Calculated properties

monoclinic HfAg3Cl7 (No. 8)
functional: DFT-PBEsol
mean distance from the Cl site to its first shell of neighbours: 2.417 Å

monoclinic PbRb2Cl4 (No. 12)
functional: DFT-r2SCAN
mean distance from the Cl site to its first shell of neighbours: 2.901 Å

monoclinic C22Cl14 (No. 12)
functional: r2SCAN+D3(BJ)
mean distance from the Cl site to its first shell of neighbours: 1.708 Å